At the DFT (PBEsol) level, In substituting for Zn in Mg3Y3AgCuZn [P3] (1 in 6) shows a substitutional energy of -0.42 eV.

According to r2SCAN meta-GGA, Bi1 Ca2 Mg1 Sb1 [Cmc2$_1$, no. 36] has a ΔE$_f$ of -0.99 eV per atom.

According to r2SCAN meta-GGA, a neutral Rh interstitial in La6RuIr2Rh [R3] (30-atom cell) has a maximum atomic displacement in the host lattice of 0.109 Å.

At the HSE06 hybrid DFT level, the Fe-Co-Ni-Cu compound FeCo$_{11}$Ni$_3$Cu$_3$ [Cm, no. 8] (dopants close together) (remark: doubtful: the run may have ended in a false, metastable or unconverged electronic or spin state) shows an electronic DOS in a window of about ±0.4 eV centered on the Fermi energy of 0.309 states/eV per atom, a spin polarization near the Fermi level of -31.49 %, a net spin magnetic moment per cell of 52.74 μB and a highest spin moment of any atom of 3.272 μB.

According to HSE06 hybrid DFT, gallium substituting for arsenic in As1 Te3 Y4 [Cmmm, no. 65] (1-in-4 replacement) has an electronic DOS in a window of about ±0.4 eV centered on the Fermi energy of 0.348 states/eV per atom.

According to DFT (PBEsol), C2 Ge1 In1 Ti4 [P$\bar{6}$m2, no. 187] (remark: without LO-TO splitting) has a maximum zone-center phonon frequency (no LO-TO splitting) of 649 cm^-1.

At the DFT (PBEsol) level, Ti8MoWRh6 [I4/mmm] shows a ΔE$_f$ of -0.62 eV per atom.

At the DFT-LDA level, calcium aluminum silicide (CaAlSi) [I4$_1$md, no. 109] (remark: doubtful: it includes the strain energy of another functional's geometry) shows a ΔE$_f$ of -0.44 eV per atom.